DFT results

compound  symmetry  case  method  remark  result
low-density amorphous InGaZnO₄ (5.24 g/cm³)  -  O atom (neighbours Zn at 1.96 Å (which has 4 O), Zn at 1.98 Å (4 O), In at 2.19 Å (6 O), In at 2.22 Å (4 O); 2.51 Å from the defect) at an O vacancy (charge 0; the missing O was bonded to 2 In and 1 Zn; nearest metals In at 1.6 Å, In at 1.7 Å, Zn at 2.2 Å, Ga at 3.2 Å and Zn at 3.3 Å)  r2SCAN ΔSCF  not checked against measurements; a learned potential made the glass  O 1s core-level shift (CLS) from the mean O binding energy in the pristine film -0.20 eV
α-quartz SiO2  P3221  C on Si's site next to interstitial H, charge -1, atom: O with 1 C at 1.41 Å and 1 Si at 1.63 Å, 1.4 Å from the defect  PBEsol ΔSCF on r2SCAN geometries  such values missed their lab check  O 1s XPS chemical shift relative to the defect-free host -0.75 eV